Within r2SCAN+D3(BJ), orthorhombic KCN [Pmmn] (+6.75% shear strain between [001] and [100]) is found to have a computed E$_{g}$ of 5.58 eV. Within HSE06 hybrid DFT, TiRh2 [Cmmm] is found to have a minimum optical phonon frequency ω$_{min}$ at the Γ point (imaginary modes negative) of 92.99 cm-1.